Computed values

When tetragonal molybdenum disilicide in I4/mmm (C11b phase, under uniaxial tensile stress along [110]) is calculated with DFT-r2SCAN (remark: past the first instability in r2SCAN), the distance between the Mo-Si neighbours that the load stretches most (at 27.5% tensile strain) is 3.155 Å.